harmonic transition-state theory on optB88-vdW//rev-vdW-DF2 run on SiH4* → SiH3* + H* on Rh(111) with 2.5 nm⁻² of preadsorbed N,N'-dimethylacetamidinate, 1.57 nm² cell, Me-amd: N,N'-dimethylacetamidinate (remark: the same calculation in rev-vdW-DF2 missed its lab check on clean surfaces' barriers; it may split as it lands; the path may rise further; only an estimate, as no saddle converged) finished: log10 k_fwd (s⁻¹) at 200 °C = 10.6, log10 k_fwd (s⁻¹) at 300 °C = 10.8, log10 k_fwd (s⁻¹) at 400 °C = 10.9
harmonic transition-state theory on rev-vdW-DF2 run on surface reaction Mo((CH3)3CN)2Cl2(a) → Mo((CH3)3CN)2Cl(a) + Cl(a) on Mo(110) with a preadsorbed H density of 11.4 nm⁻², surface cell area 1.75 nm² (remark: this method missed its lab check on clean surfaces' barriers; the barrier may be too high, as the path starts above the reactants' lowest state; may be too fast, as any rise to the separated fragments isn't counted) finished: log10 k_fwd (s⁻¹) at 200 °C = 6.7, log10 k_fwd (s⁻¹) at 300 °C = 7.8, log10 k_fwd (s⁻¹) at 400 °C = 8.5, log10 of the reactive uptake coefficient at 300 °C, excluding site blocking by the layer = 0.0
harmonic transition-state theory on r2SCAN+rVV10//rev-vdW-DF2 run on dissociation of adsorbed Ir(C2H4) into Ir* and C2H4* on Ir(100) (remark: the same calculation in rev-vdW-DF2 missed its lab check on barriers; an earlier saddle may be higher) finished: log10 k_fwd (s⁻¹) at 200 °C = 5.1, log10 k_fwd (s⁻¹) at 300 °C = 6.4, log10 k_fwd (s⁻¹) at 400 °C = 7.2, log10 k_b (s⁻¹ per site, unit coverages) at 300 °C = 9.2
harmonic transition-state theory on r2SCAN+rVV10//rev-vdW-DF2 run on H2O(a) → OH(a) + H(a) on Ru(10-15) precovered with 1.2 2,4-dimethylpentadienyl/nm², 1.69 nm² cell, dmpd: 2,4-dimethylpentadienyl (remark: the same calculation in rev-vdW-DF2 missed its lab check on clean surfaces' barriers) finished: log10 k_fwd (s⁻¹) at 200 °C = 7.9, log10 k_fwd (s⁻¹) at 300 °C = 8.7, log10 k_fwd (s⁻¹) at 400 °C = 9.3, log10 k_b (s⁻¹ per site, unit coverages) at 300 °C = 1.1
harmonic transition-state theory on RPBE//rev-vdW-DF2 run on reaction Ti(CH3CH(CH3)O)2* → Ti(CH3CH(CH2)O)(CH3CH(CH3)O)* + H* on Si/Ti-terminated C54-TiSi2(131) (axes a < b < c) (remark: the barrier may be too low, as DFT didn't follow the whole path) finished: log10 k_fwd (s⁻¹) at 200 °C = 3.8, log10 k_fwd (s⁻¹) at 300 °C = 5.3, log10 k_fwd (s⁻¹) at 400 °C = 6.3, log10 k_b (s⁻¹ per site, unit coverages) at 300 °C = 9.9
harmonic transition-state theory on RPBE//rev-vdW-DF2 run on Al(Me-amd)(CH3)2* → Al(Me-amd)(CH3)* + CH3* on the Al/Ru-terminated RuAl(110) surface, Me-amd: N,N'-dimethylacetamidinate finished: log10 k_fwd (s⁻¹) at 200 °C = 11.0, log10 k_fwd (s⁻¹) at 300 °C = 11.3, log10 k_fwd (s⁻¹) at 400 °C = 11.5, log10 k_b (s⁻¹ per site, unit coverages) at 300 °C = 4.6, reactive sticking coefficient at 300 °C (log10) = -10.7
harmonic transition-state theory on RPBE//rev-vdW-DF2 run on HCO* → CH* + O* on Al/Cu-terminated θ-CuAl2(101) (remark: the surface itself rearranges) finished: log10 k_fwd (s⁻¹) at 200 °C = 10.7, log10 k_fwd (s⁻¹) at 300 °C = 11.2, log10 k_fwd (s⁻¹) at 400 °C = 11.5
harmonic transition-state theory on rev-vdW-DF2 run on the reaction HfNI2* → HfNI* + I* on Hf/N-terminated HfN(100) (remark: this method missed its lab check on barriers) finished: log10 k_fwd (s⁻¹) at 200 °C = 5.0, log10 k_fwd (s⁻¹) at 300 °C = 6.4, log10 k_fwd (s⁻¹) at 400 °C = 7.3, log10 k_b (s⁻¹ per site, unit coverages) at 300 °C = 9.4